BEEF-vdW predicts that Co3 Pd1 in P-6m2 has a V/N of 12.4 Å^3/atom.

r2SCAN+D3(BJ) gives C18H8B2N4O4 in P-1 (under an applied pressure of 1 GPa) (remark: without LO-TO splitting) a maximum zone-center phonon frequency (no LO-TO splitting) of 3257 cm^-1.

PBEsol gives As1 Np1 Te1 in P4/nmm (uniaxially strained by +3% along [001]) an electronic DOS in a window of about ±0.2 eV centered on the Fermi energy of 2.546 states/eV per atom, a spin polarization near the Fermi level of 92.77 %, a largest on-site spin moment of 3.427 μB, an elastic strain energy of 3.977 meV atom⁻¹ and a uniaxial stress σ (positive in tension) of 1.917 GPa.

MACE-MPA-0 (machine-learned potential) predicts that Al2 Cu1 Pd6 in Fmmm has a bulk modulus K of 149 GPa.

HSE06 predicts that Al2 In2 Pb1 Sr1 Te8 in P422 has a heat of formation of -0.72 eV per atom.

LDA predicts that Mn2O3 (manganese(III) oxide) in R-3 (-1% (0001) biaxial strain) has a net spin moment of 1.60 μB per atom.

HSE06 gives Ir7Ga in Fm-3m a V/N of 14.0 Å^3/atom.

PBEsol+SOC gives MoPt3 in Pm-3m (+1.5% biaxial strain in the (001) plane) an electronic DOS in a window of about ±0.2 eV centered on the Fermi energy of 1.167 states/eV per atom, a largest on-site spin moment of 1.151 μB and a magnitude of the largest atomic orbital magnetic moment of 0.031 μB.